Calculated properties

| Formula | System | Functional | Remark | Band composition (share of the assigned motion) [%] |
|---|---|---|---|---|
| OH-terminated α-cristobalite SiO<sub>2</sub>(101) with 4.9 single Si-OH groups per nm² | band of the rock of CH3 bonded to C (the 3rd highest in wavenumber of 3 such; one mode per cell) at the reacting site after the step O-H* + Mo(NtBu)2(NMe2)2 → O-Mo(NtBu)2(NMe2)* + HNMe2, 1.6 nm² cell | r2SCAN+rVV10 | the product may have lower forms; less sure, as it couples to atoms that were held | 15 |